Relaxed structures from a DFT study of these cases:
- a regular Si-Si bond with added H and NH2 near the interface of nitrided SiO2 on Si(001)
- a regular Si-Si bond near the interface of nitrided SiO2 on Si(001)

They can include metastable forms and reference structures, such as a clean host or a free molecule. Learned potentials proposed many of the starting structures, and made any amorphous part.

A periodic cell (H8N10O79Si169, charge +1, net moment 1 μB), relaxed in r2SCAN:
266
Lattice="12.1738 0 0 0 12.1738 0 0.1774 0.0424 29.7856" pbc="T T T"
O 0.75 5.778 0.128
O 4.861 9.859 0.169
O 7.217 2.598 0.303
Si 10.697 11.734 0.331
Si 1.611 0.296 0.363
Si 8.765 3.059 0.545
Si 4.038 5.396 0.541
O 1.3 3.42 0.633
Si 10.775 7.89 0.591
Si 6.359 10.377 0.603
Si 5.782 1.921 0.656
Si 8.493 7.006 0.72
Si 3.416 9.288 0.719
Si 0.081 6.349 1.553
Si 9.794 1.274 1.73
Si 1.416 2.222 1.741
Si 10.944 9.887 1.805
Si 4.857 3.677 1.892
Si 8.615 4.974 1.879
Si 3.76 7.3 1.871
Si 7.35 8.655 1.894
Si 6.104 0.048 1.999
Si 2.418 10.947 1.963
Si 11.646 1.857 3.092
Si 10.563 5.45 3.081
Si 1.843 6.767 3.117
Si 8.028 0.63 3.207
Si 3.084 2.983 3.242
Si 6.74 4.335 3.186
Si 5.56 7.931 3.233
Si 9.165 9.298 3.236
Si 0.594 10.316 3.24
Si 4.24 11.654 3.293
Si 9.858 7.339 4.433
Si 0.037 0.042 4.522
Si 7.379 2.488 4.525
Si 11.059 3.662 4.516
Si 2.434 4.897 4.48
Si 6.151 6.118 4.591
Si 1.253 8.519 4.578
Si 4.899 9.772 4.561
Si 8.578 11.042 4.65
Si 3.702 1.261 4.681
Si 1.839 0.635 5.944
Si 5.577 1.875 5.94
Si 9.209 3.091 5.878
Si 0.666 4.29 5.904
Si 4.274 5.503 5.873
Si 8.03 6.734 5.854
Si 11.6 7.934 5.905
Si 3.086 9.148 5.918
Si 6.723 10.396 5.928
Si 10.43 11.628 5.947
Si 8.601 4.92 7.248
Si 7.381 8.549 7.236
Si 6.139 0.039 7.298
Si 9.804 1.282 7.275
Si 1.264 2.481 7.285
Si 4.919 3.706 7.269
Si 0.043 6.116 7.261
Si 3.693 7.317 7.269
Si 11.021 9.77 7.271
Si 2.474 10.972 7.277
Si 7.985 0.642 8.624
Si 11.619 1.882 8.644
Si 3.098 3.083 8.638
Si 6.756 4.329 8.611
Si 10.406 5.526 8.629
Si 1.861 6.722 8.631
Si 5.545 7.935 8.596
Si 9.185 9.17 8.617
Si 0.67 10.355 8.643
Si 4.301 11.595 8.633
Si 7.368 2.481 9.947
Si 0.061 0.027 9.967
Si 3.684 1.244 9.987
Si 11.025 3.717 9.988
Si 2.49 4.913 10.004
Si 6.15 6.147 9.999
Si 9.787 7.352 9.99
Si 1.263 8.532 10.015
Si 4.922 9.754 9.971
Si 8.581 10.986 9.984
Si 5.539 1.863 11.291
Si 9.191 3.109 11.306
Si 6.745 10.373 11.331
Si 10.426 11.582 11.32
Si 1.866 0.618 11.359
Si 0.671 4.287 11.373
Si 4.308 5.573 11.362
Si 7.969 6.762 11.369
Si 11.597 7.94 11.373
Si 3.106 9.134 11.353
Si 9.838 1.274 12.605
Si 4.945 3.701 12.618
Si 6.107 0.035 12.652
Si 1.283 2.444 12.726
Si 8.567 4.907 12.691
Si 12.217 6.109 12.725
Si 7.35 8.586 12.747
Si 10.995 9.779 12.73
Si 2.464 10.942 12.703
Si 3.716 7.377 12.803
Si 7.988 0.726 13.889
Si 3.18 3.063 13.995
Si 6.715 4.336 14.026
Si 4.284 11.574 14.031
Si 11.613 1.797 14.076
Si 10.389 5.457 14.071
Si 1.834 6.734 14.118
Si 9.171 9.227 14.107
Si 0.666 10.289 14.104
Si 5.561 8.014 14.185
Si 7.346 2.492 15.291
Si 2.531 4.849 15.338
Si 3.789 1.257 15.362
Si 10.975 3.627 15.447
Si 9.785 7.309 15.364
Si 8.564 11.196 15.357
Si 0.105 12.111 15.444
Si 6.146 6.084 15.471
Si 1.199 8.505 15.579
Si 4.97 9.911 15.552
Si 5.779 1.331 16.612
Si 0.86 3.882 16.648
Si 1.895 0.89 16.683
Si 4.164 5.83 16.727
Si 7.924 6.978 16.711
Si 6.625 11.255 16.717
H 8.554 1.147 16.799
Si 9.268 2.557 16.795
Si 3.194 8.906 16.799
Si 10.334 11.907 16.781
Si 11.399 8.041 16.879
H 10.847 9.422 16.888
O 3.707 7.369 17.021
O 7.256 8.498 17.011
O 1.308 2.369 17.187
H 11.603 1.786 17.418
N 10.645 1.451 17.529
O 0.732 4.854 17.944
H 5.591 1.909 17.971
O 2.293 12.15 17.988
O 8.765 3.352 18.158
O 4.22 5.173 18.221
N 9.933 11.119 18.284
N 3.004 9.497 18.441
O 0.402 10.44 18.431
N 7.147 10.795 18.384
H 10.513 1.345 18.535
Si 7.02 9.077 18.524
Si 1.947 10.796 18.825
Si 8.386 6.637 19.007
O 5.544 8.689 19.016
Si 8.462 11.606 19.127
O 8.287 1.069 19.316
Si 11.179 7.421 19.258
Si 11.199 10.48 19.288
O 8.094 8.227 19.422
Si 0.83 5.175 19.527
O 7.151 5.726 19.502
Si 8.291 2.688 19.573
Si 4.051 8.731 19.611
Si 3.785 5.59 19.738
N 9.932 6.168 19.657
O 0.416 6.738 19.724
O 3.656 7.192 19.942
O 6.817 3.201 20.035
O 2.329 4.94 20.07
N 10.979 8.946 20.116
O 11.855 4.282 20.245
O 1.972 11.056 20.416
O 11.292 11.681 20.401
Si 6.515 4.71 20.582
Si 10.35 4.763 20.689
O 4.924 4.951 20.696
O 8.727 11.109 20.652
N 9.371 3.272 20.804
O 4.041 9.623 20.968
Si 10.055 11.635 21.462
Si 2.92 10.587 21.644
O 7.335 5.036 21.943
Si 10.743 8.958 21.853
O 9.802 0.867 22.116
O 10.503 5.318 22.221
Si 9.302 2.38 22.331
O 9.431 8.14 22.304
O 3.485 11.949 22.295
O 10.488 10.457 22.451
O 12.05 8.434 22.648
O 2.157 9.717 22.756
O 7.838 2.246 23.048
O 5.848 0.504 23.099
O 10.391 2.993 23.335
Si 7.03 5.661 23.404
Si 10.997 4.476 23.523
O 5.436 5.513 23.476
Si 4.305 0.322 23.564
O 0.43 4.426 23.591
O 7.388 7.232 23.568
Si 0.969 9.105 23.644
Si 8.712 8.157 23.77
Si 6.982 1.232 24.004
O 2.889 5.25 24.013
O 3.852 1.778 24.153
O 8.385 9.658 24.31
O 7.79 4.792 24.54
O 7.931 0.086 24.582
O 1.481 7.925 24.62
O 0.382 10.276 24.577
Si 1.564 4.639 24.713
Si 4.362 5.433 24.651
H 9.598 7.511 24.73
O 4.135 11.397 24.742
O 10.376 5.039 24.898
O 10.296 11.447 25.085
O 6.179 1.962 25.249
Si 8.739 11.001 25.162
Si 4.62 2.463 25.441
O 1.872 3.294 25.546
O 4.65 4.084 25.502
O 4.519 6.791 25.512
Si 8.98 4.649 25.637
Si 11.672 10.928 25.747
O 1.063 5.649 25.847
O 5.356 9.395 25.886
Si 0.907 7.226 25.965
Si 4.345 10.649 26.142
O 9.055 3.148 26.241
O 11.511 7.478 26.21
Si 5.269 7.87 26.465
O 0.363 12.074 26.484
O 2.968 9.99 26.711
O 8.369 10.765 26.714
O 8.733 5.663 26.849
O 6.752 7.37 26.788
N 3.763 2.045 26.897
O 11.269 9.906 26.926
Si 2.284 2.94 27.074
O 4.841 11.744 27.248
O 1.711 7.744 27.253
O 9.225 8.209 27.263
Si 10.823 8.421 27.322
O 10.793 1.494 27.474
Si 8.157 7.019 27.481
Si 9.391 2.275 27.573
O 1.148 2.039 27.748
Si 2.869 8.729 27.737
Si 12.242 0.858 27.759
N 8.227 1.059 27.84
H 7.261 1.353 27.754
O 4.309 7.965 27.772
Si 4.203 0.846 28.043
O 2.341 4.261 28.039
Si 8.438 11.562 28.121
O 9.533 3.323 28.822
O 11.362 8.093 28.797
O 9.854 11.343 28.904
O 2.942 0.414 28.969
O 5.343 1.481 29.003
O 7.286 10.87 29.022
O 7.936 6.797 29.054
H 5.128 5.643 29.172
O 2.557 9.191 29.241
N 0.209 0.116 29.343
Si 2.096 4.713 29.594

A periodic cell (H8N10O79Si169, charge +2), relaxed in r2SCAN:
266
Lattice="12.1738 0 0 0 12.1738 0 0.1774 0.0424 29.7856" pbc="T T T"
O 0.748 5.774 0.127
O 4.857 9.848 0.172
O 7.213 2.592 0.305
Si 10.694 11.718 0.336
Si 1.606 0.286 0.367
Si 4.036 5.386 0.54
Si 8.763 3.047 0.551
O 1.291 3.418 0.642
Si 10.767 7.881 0.598
Si 6.355 10.365 0.607
Si 5.78 1.912 0.659
Si 8.487 6.996 0.73
Si 3.411 9.278 0.723
Si 0.077 6.34 1.552
Si 9.791 1.259 1.73
Si 1.411 2.211 1.739
Si 10.942 9.875 1.812
Si 4.854 3.666 1.89
Si 8.613 4.962 1.881
Si 3.759 7.288 1.869
Si 7.348 8.646 1.901
Si 6.102 0.036 1.998
Si 2.415 10.937 1.966
Si 11.643 1.843 3.092
Si 10.562 5.439 3.082
Si 1.841 6.754 3.116
Si 8.026 0.615 3.208
Si 3.081 2.971 3.239
Si 6.737 4.322 3.186
Si 5.557 7.917 3.235
Si 9.163 9.284 3.243
Si 0.594 10.301 3.243
Si 4.239 11.641 3.292
Si 9.858 7.325 4.434
Si 0.036 0.028 4.519
Si 7.379 2.474 4.52
Si 11.057 3.648 4.513
Si 2.432 4.882 4.474
Si 6.15 6.103 4.589
Si 1.253 8.504 4.578
Si 4.897 9.759 4.558
Si 3.704 1.25 4.675
Si 8.576 11.029 4.653
Si 1.84 0.627 5.935
Si 5.578 1.861 5.935
Si 9.208 3.078 5.875
Si 0.664 4.276 5.9
Si 4.272 5.488 5.867
Si 8.029 6.719 5.853
Si 11.602 7.917 5.907
Si 3.087 9.134 5.916
Si 6.72 10.38 5.928
Si 10.43 11.614 5.946
Si 8.602 4.904 7.245
Si 7.377 8.532 7.234
Si 6.138 0.025 7.295
Si 9.805 1.268 7.27
Si 1.265 2.469 7.28
Si 4.921 3.69 7.259
Si 0.048 6.1 7.262
Si 3.694 7.301 7.261
Si 11.021 9.755 7.269
Si 2.479 10.967 7.263
Si 7.986 0.624 8.618
Si 11.62 1.868 8.638
Si 3.102 3.067 8.628
Si 6.754 4.313 8.604
Si 10.408 5.512 8.626
Si 1.871 6.704 8.63
Si 5.543 7.916 8.594
Si 9.182 9.15 8.614
Si 0.677 10.352 8.626
Si 4.299 11.582 8.631
Si 7.364 2.462 9.938
Si 0.062 0.015 9.962
Si 3.685 1.236 9.985
Si 11.031 3.703 9.983
Si 2.513 4.894 10.003
Si 6.147 6.124 9.996
Si 9.786 7.332 9.989
Si 1.281 8.535 9.99
Si 4.917 9.735 9.964
Si 8.576 10.967 9.979
Si 5.54 1.846 11.287
Si 9.188 3.097 11.29
Si 11.612 7.967 11.334
Si 6.738 10.345 11.322
Si 10.424 11.561 11.311
Si 1.865 0.6 11.356
Si 0.683 4.282 11.355
Si 4.327 5.544 11.383
Si 7.964 6.733 11.368
Si 3.108 9.118 11.355
Si 9.823 1.257 12.583
Si 4.982 3.673 12.648
Si 6.086 12.179 12.635
Si 1.307 2.447 12.72
Si 8.572 4.874 12.698
Si 0.108 6.153 12.657
Si 7.34 8.553 12.738
Si 10.993 9.77 12.735
Si 2.458 10.926 12.707
Si 3.727 7.36 12.81
Si 7.983 0.641 13.853
Si 11.609 1.742 14.04
Si 3.202 3.037 14.009
Si 10.433 5.561 13.958
Si 4.276 11.543 14.037
Si 6.75 4.291 14.088
Si 1.85 6.729 14.128
Si 9.16 9.177 14.091
Si 0.661 10.275 14.114
Si 5.571 7.979 14.193
Si 11.322 3.782 15.177
Si 7.272 2.335 15.298
Si 2.599 4.845 15.343
Si 8.472 11.107 15.327
Si 3.738 1.209 15.379
Si 9.796 7.296 15.386
Si 6.167 6.062 15.509
Si 12.253 12.09 15.475
Si 1.194 8.492 15.592
Si 4.944 9.868 15.557
H 9.982 3.815 16.202
Si 1.854 0.876 16.732
Si 5.703 1.248 16.667
Si 0.973 3.897 16.691
Si 7.937 6.961 16.742
Si 6.575 11.193 16.741
Si 10.236 11.794 16.689
Si 8.977 2.759 16.791
Si 4.194 5.828 16.764
Si 3.177 8.887 16.819
H 11.144 1.854 16.946
Si 11.401 8.039 16.895
H 10.837 9.422 16.882
O 3.699 7.354 17.041
O 7.284 8.488 17.034
N 10.225 1.493 17.217
O 1.276 2.362 17.222
H 5.576 1.882 18.006
O 0.708 4.863 17.957
O 2.278 12.147 18.027
H 10.264 1.429 18.237
O 8.619 3.437 18.214
O 4.216 5.163 18.254
N 9.931 11.169 18.278
O 0.389 10.437 18.427
N 7.142 10.771 18.398
N 2.989 9.489 18.451
Si 7.011 9.052 18.55
Si 1.931 10.78 18.851
Si 8.362 6.615 19.046
O 5.523 8.671 19.001
Si 8.445 11.615 19.123
O 8.251 1.097 19.196
Si 11.155 7.425 19.275
Si 11.19 10.494 19.288
O 7.134 5.683 19.521
O 8.063 8.201 19.465
Si 8.224 2.692 19.634
Si 0.807 5.179 19.551
Si 4.039 8.728 19.625
N 9.916 6.16 19.674
O 0.392 6.741 19.74
Si 3.767 5.592 19.768
O 3.635 7.193 19.958
O 6.756 3.173 20.117
O 2.308 4.938 20.08
N 10.947 8.958 20.11
O 11.832 4.276 20.248
O 1.948 11.021 20.44
O 11.286 11.684 20.403
Si 6.484 4.708 20.637
Si 10.333 4.76 20.713
O 4.897 4.961 20.737
O 8.711 11.167 20.651
N 9.344 3.265 20.816
O 4.048 9.631 20.968
Si 10.055 11.65 21.471
Si 2.918 10.575 21.667
Si 10.729 8.964 21.859
O 7.33 5.044 21.971
O 9.809 0.882 22.119
O 10.491 5.312 22.237
O 9.425 8.137 22.309
O 3.474 11.945 22.301
Si 9.289 2.381 22.363
O 10.463 10.462 22.448
O 12.052 8.45 22.625
O 2.176 9.685 22.773
O 5.838 0.494 23.106
O 7.821 2.24 23.053
O 10.38 2.998 23.353
Si 7.025 5.663 23.441
Si 10.991 4.479 23.548
O 5.432 5.514 23.496
Si 4.294 0.315 23.576
O 0.422 4.425 23.599
O 7.391 7.232 23.591
Si 0.966 9.095 23.651
Si 8.713 8.158 23.785
Si 6.968 1.222 24.018
O 2.882 5.24 24.019
O 3.845 1.772 24.16
O 8.384 9.661 24.311
O 7.934 0.086 24.58
O 7.788 4.784 24.562
O 1.448 7.906 24.624
O 0.378 10.278 24.565
Si 1.56 4.629 24.724
Si 4.351 5.428 24.667
H 9.615 7.519 24.735
O 4.123 11.383 24.744
O 10.368 5.041 24.918
O 10.297 11.446 25.08
Si 8.74 11.001 25.169
O 6.169 1.953 25.258
Si 4.609 2.455 25.452
O 4.643 4.076 25.511
O 4.501 6.787 25.524
O 1.864 3.28 25.551
Si 8.976 4.641 25.664
Si 11.671 10.922 25.746
O 1.057 5.635 25.859
O 5.348 9.385 25.892
Si 0.891 7.211 25.98
Si 4.336 10.639 26.149
O 11.495 7.453 26.229
O 9.055 3.137 26.252
Si 5.258 7.862 26.477
O 0.365 12.06 26.488
O 2.958 9.981 26.715
O 8.37 10.762 26.717
O 6.74 7.354 26.792
N 3.754 2.035 26.905
O 8.726 5.655 26.872
O 11.261 9.89 26.911
Si 2.275 2.928 27.082
O 4.835 11.736 27.249
O 1.701 7.738 27.258
O 9.21 8.204 27.266
Si 10.808 8.412 27.328
O 10.787 1.471 27.472
Si 8.144 7.014 27.495
Si 9.39 2.259 27.584
Si 2.859 8.722 27.745
Si 12.238 0.842 27.765
H 7.257 1.346 27.795
O 1.138 2.028 27.755
O 4.299 7.96 27.784
N 8.223 1.048 27.855
Si 4.199 0.835 28.049
O 2.334 4.25 28.043
Si 8.435 11.55 28.13
O 9.539 3.309 28.83
O 11.348 8.099 28.805
O 9.852 11.322 28.909
O 2.939 0.403 28.974
O 5.342 1.469 29.006
O 7.282 10.853 29.025
O 7.92 6.799 29.067
H 5.129 5.628 29.172
O 2.547 9.185 29.249
N 0.205 0.1 29.347
Si 2.092 4.704 29.598

A periodic cell (H8N10O79Si169, charge +2), relaxed in r2SCAN:
266
Lattice="12.1738 0 0 0 12.1738 0 0.1774 0.0424 29.7856" pbc="T T T"
O 0.751 5.775 0.129
O 4.863 9.849 0.172
O 7.217 2.593 0.308
Si 10.698 11.721 0.334
Si 1.611 0.288 0.366
Si 4.04 5.388 0.543
Si 8.765 3.05 0.552
O 1.295 3.419 0.644
Si 10.769 7.881 0.595
Si 6.36 10.367 0.608
Si 5.783 1.913 0.662
Si 8.489 6.999 0.728
Si 3.418 9.28 0.724
Si 0.08 6.343 1.552
Si 9.794 1.262 1.73
Si 1.415 2.212 1.74
Si 10.944 9.876 1.809
Si 4.856 3.668 1.894
Si 8.614 4.966 1.881
Si 3.762 7.29 1.871
Si 7.351 8.648 1.902
Si 6.105 0.038 2
Si 2.419 10.939 1.966
Si 11.645 1.844 3.092
Si 10.564 5.441 3.082
Si 1.844 6.757 3.117
Si 8.029 0.618 3.21
Si 3.083 2.972 3.242
Si 6.74 4.325 3.188
Si 5.56 7.92 3.238
Si 9.167 9.287 3.243
Si 0.597 10.303 3.242
Si 4.242 11.643 3.296
Si 9.861 7.327 4.435
Si 0.038 0.029 4.52
Si 7.381 2.477 4.523
Si 11.058 3.65 4.512
Si 2.433 4.883 4.475
Si 6.151 6.106 4.592
Si 1.255 8.507 4.579
Si 4.899 9.761 4.562
Si 3.705 1.251 4.68
Si 8.579 11.031 4.654
Si 1.84 0.626 5.94
Si 5.578 1.865 5.94
Si 9.209 3.08 5.877
Si 0.664 4.279 5.9
Si 4.272 5.488 5.868
Si 8.033 6.723 5.854
Si 11.605 7.919 5.909
Si 3.088 9.135 5.919
Si 6.723 10.383 5.93
Si 10.433 11.616 5.948
Si 8.604 4.907 7.246
Si 7.382 8.535 7.236
Si 6.138 0.027 7.297
Si 9.807 1.27 7.272
Si 1.264 2.472 7.28
Si 4.92 3.695 7.266
Si 0.049 6.101 7.264
Si 3.69 7.298 7.263
Si 11.024 9.756 7.271
Si 2.476 10.965 7.27
Si 7.987 0.628 8.619
Si 11.62 1.872 8.641
Si 3.096 3.072 8.631
Si 6.757 4.319 8.609
Si 10.408 5.515 8.629
Si 1.869 6.704 8.638
Si 5.543 7.911 8.587
Si 9.187 9.155 8.619
Si 0.674 10.347 8.637
Si 4.297 11.585 8.632
Si 7.369 2.467 9.939
Si 0.064 0.019 9.963
Si 3.676 1.239 9.983
Si 11.033 3.708 9.986
Si 2.505 4.894 10.016
Si 6.154 6.133 10.002
Si 9.79 7.336 9.995
Si 1.27 8.526 10.007
Si 4.91 9.726 9.951
Si 8.582 10.974 9.983
Si 5.537 1.848 11.276
Si 9.191 3.102 11.294
Si 6.734 10.328 11.302
Si 10.429 11.576 11.32
Si 1.861 0.608 11.362
Si 0.675 4.281 11.373
Si 4.33 5.551 11.381
Si 7.971 6.748 11.379
Si 11.604 7.949 11.361
Si 3.108 9.111 11.354
Si 9.839 1.277 12.6
Si 4.973 3.67 12.644
Si 6.055 12.155 12.596
Si 1.279 2.438 12.734
Si 8.585 4.888 12.698
Si 0.077 6.129 12.705
Si 10.992 9.777 12.735
Si 2.454 10.922 12.697
Si 3.727 7.359 12.815
Si 7.349 8.573 12.754
Si 7.956 0.624 13.789
Si 3.186 3.05 13.998
Si 10.406 5.541 14.027
Si 4.269 11.535 14.029
Si 11.6 1.791 14.09
Si 6.752 4.338 14.078
Si 1.85 6.722 14.132
Si 9.166 9.229 14.115
Si 0.664 10.27 14.105
Si 5.574 7.988 14.196
Si 7.088 2.29 15.136
Si 3.731 1.216 15.349
Si 11.142 3.767 15.375
Si 2.592 4.843 15.355
Si 9.793 7.334 15.387
Si 8.491 11.188 15.354
Si 0.092 12.092 15.449
Si 6.173 6.083 15.53
Si 1.206 8.493 15.589
Si 4.951 9.878 15.56
H 8.47 2.241 16.086
Si 1.864 0.87 16.711
Si 5.676 1.256 16.669
Si 0.95 3.9 16.682
Si 7.948 6.998 16.747
Si 6.578 11.217 16.742
Si 10.302 11.828 16.728
Si 4.191 5.826 16.762
Si 3.186 8.889 16.822
Si 9.634 2.917 16.886
Si 11.417 8.043 16.893
H 10.87 9.429 16.883
O 3.707 7.356 17.047
O 7.277 8.519 17.038
O 1.261 2.348 17.209
H 11.538 1.677 17.376
N 10.537 1.462 17.467
H 5.573 1.978 17.963
O 0.76 4.856 17.975
O 2.296 12.145 18.009
O 8.85 3.49 18.182
O 4.219 5.159 18.251
N 9.931 11.124 18.27
O 0.401 10.448 18.424
N 7.139 10.805 18.399
H 10.388 1.317 18.466
N 2.999 9.487 18.457
Si 7.022 9.085 18.555
Si 1.945 10.785 18.845
Si 8.395 6.663 19.047
O 5.542 8.695 19.02
O 8.315 1.128 19.141
Si 8.46 11.635 19.104
Si 11.189 7.434 19.274
Si 11.202 10.488 19.287
O 7.152 5.756 19.528
O 8.098 8.252 19.458
Si 8.32 2.726 19.563
Si 0.842 5.188 19.562
Si 4.053 8.732 19.633
N 9.942 6.185 19.679
O 0.426 6.752 19.738
Si 3.793 5.588 19.77
O 6.838 3.225 19.98
O 3.673 7.19 19.964
O 2.336 4.946 20.109
N 10.975 8.962 20.115
O 11.856 4.296 20.258
O 1.957 11.037 20.433
O 11.284 11.703 20.38
Si 6.526 4.718 20.595
O 8.709 11.209 20.642
Si 10.358 4.782 20.719
O 4.935 4.937 20.714
N 9.38 3.279 20.808
O 4.048 9.635 20.976
Si 10.061 11.669 21.459
Si 2.918 10.585 21.665
Si 10.736 8.972 21.859
O 7.347 5.009 21.955
O 9.839 0.901 22.114
O 10.503 5.331 22.245
O 9.426 8.151 22.298
O 3.471 11.955 22.302
Si 9.297 2.393 22.352
O 10.47 10.476 22.432
O 12.047 8.453 22.639
O 2.167 9.698 22.766
O 7.825 2.234 23.031
O 5.837 0.498 23.098
O 10.371 3.017 23.357
Si 7.036 5.646 23.419
O 5.442 5.501 23.478
Si 4.296 0.322 23.575
O 0.427 4.429 23.604
Si 10.996 4.491 23.555
O 7.399 7.217 23.563
Si 0.967 9.102 23.655
Si 8.713 8.153 23.773
Si 6.973 1.222 24.005
O 2.892 5.239 24.012
O 3.85 1.779 24.159
O 8.384 9.653 24.31
O 7.799 4.777 24.548
O 7.936 0.08 24.566
O 1.46 7.915 24.624
O 0.38 10.283 24.57
Si 1.57 4.633 24.723
Si 4.364 5.427 24.654
H 9.614 7.509 24.721
O 4.126 11.392 24.743
O 10.375 5.051 24.927
O 10.295 11.442 25.079
O 6.179 1.956 25.247
Si 8.738 10.998 25.165
Si 4.619 2.46 25.45
O 4.654 4.081 25.507
O 4.516 6.791 25.505
O 1.874 3.286 25.551
Si 8.979 4.642 25.661
Si 11.67 10.924 25.749
O 1.073 5.643 25.858
O 5.35 9.39 25.885
Si 0.899 7.218 25.977
Si 4.34 10.645 26.147
O 9.059 3.139 26.25
O 11.501 7.457 26.22
Si 5.261 7.866 26.466
O 0.362 12.065 26.488
O 2.962 9.988 26.715
O 8.365 10.765 26.714
O 6.744 7.364 26.787
N 3.764 2.04 26.904
O 8.715 5.653 26.868
O 11.263 9.891 26.914
Si 2.284 2.932 27.082
O 4.842 11.74 27.248
O 1.7 7.749 27.26
O 9.215 8.202 27.259
Si 10.813 8.411 27.324
O 10.792 1.481 27.477
Si 8.145 7.017 27.491
Si 9.393 2.264 27.585
Si 2.863 8.728 27.743
Si 12.242 0.848 27.766
H 7.261 1.35 27.793
O 1.147 2.029 27.752
O 4.3 7.958 27.771
N 8.227 1.051 27.852
Si 4.205 0.839 28.049
O 2.34 4.252 28.045
Si 8.438 11.553 28.128
O 9.537 3.315 28.83
O 11.35 8.093 28.801
O 9.857 11.327 28.904
O 2.944 0.406 28.973
O 5.346 1.472 29.008
O 7.288 10.856 29.026
O 7.922 6.806 29.064
H 5.131 5.63 29.174
O 2.556 9.187 29.248
N 0.209 0.105 29.347
Si 2.096 4.707 29.6
